Computed values

| compound | symmetry | method | remark | hole Fermi surface complexity factor (HSE06) | hole mass mh along the lowest-mass direction with the HSE06 hybrid functional [m₀] | largest eigenvalue of the HSE06 hole effective mass tensor [m₀] | HSE06 minimum direct VB1–VB2 splitting near the VBM [eV] | assured HSE06 complexity factor for holes | assured hole density-of-states effective mass (HSE06) [m₀] |
|---|---|---|---|---|---|---|---|---|---|
| zinc aluminum selenide | I-4 | HSE | - | 2.2 | 1.09 | 1.11 | 0.00 | 2.2 | 1.89 |
| GaAl2Sb3 | Cc | HSE | - | 1.7 | 0.33 | 0.37 | 0.01 | 1.7 | 0.49 |
| B20 RuGe | P213 | HSE | - | 3.4 | 1.53 | 1.53 | 0.31 | 3.4 | 3.45 |
| Cu2InGaTe4 | I-4 | HSE | - | 1.7 | 0.42 | 0.43 | 0.01 | 1.7 | 0.60 |
| AgHg2GaSe4 | I-42m | HSE | - | 1.0 | 0.69 | 0.90 | 0.05 | 1.0 | 0.82 |
| Ag2Al2Te3Se | C2 | HSE | - | 0.9 | 0.32 | 0.89 | 0.11 | 0.9 | 0.50 |
| In2AlSb3 | I-4m2 | HSE | - | 0.8 | 0.25 | 0.38 | 0.09 | 0.8 | 0.24 |
| DyAgTe2 | P-42_1m | HSE | without spin-orbit coupling | 0.9 | 0.36 | 0.49 | 0.13 | 0.9 | 0.42 |
| CdBeS2 | I-42d | HSE | - | 1.1 | 0.77 | 0.90 | 0.06 | 1.1 | 0.91 |
| In2GeSe | I-42d | HSE | - | 1.6 | 0.73 | 0.73 | 0.02 | 1.6 | 1.01 |
| Ag2HgSiTeSe3 | Cm | HSE | - | 3.1 | 0.31 | 2.72 | 0.26 | 1.3 | 0.64 |
| Ag2HgSiTe4 | I-42m | HSE | - | 0.7 | 0.47 | 0.49 | 0.06 | 0.7 | 0.36 |
| AgZn2InTe4 | I-42m | HSE | - | 0.8 | 0.41 | 0.52 | 0.06 | 0.8 | 0.39 |
| AlSiTe | R-3m | HSE | - | 2.1 | 0.23 | 1.68 | 0.55 | 2.1 | 0.91 |
| Ca2CdP2 | Cmc2_1 | HSE | - | 1.4 | 0.24 | 1.52 | 0.08 | 1.4 | 0.62 |
| Cu2CdSnTe2S2 | Fmm2 | HSE | - | 1.1 | 0.20 | 1.87 | 0.20 | 1.1 | 0.47 |